Simulation summary

Ta4InSnC2 (P-6m2); r2SCAN meta-GGA; incompressibility 183 GPa
HgO (Pm-3m, No. 221); PBEsol+SOC; calculated bandgap energy 0.00 eV [experiment: HgO (montroydite, Pnma): band gap = 1.9 eV]